Simulation summary

With r2SCAN, we obtain for monoclinic WMn2P12 (C2/c) a shear modulus of 134 GPa, a Young's modulus of 312 GPa, a Poisson ratio of 0.16, a density of 5.10 g/cm³, a hydrostatic bulk modulus of 155 GPa and a universal anisotropy index of 0.12. With r2SCAN, we obtain for Ba4ZrN4 (P-1) a volume of 23 Å³ per atom.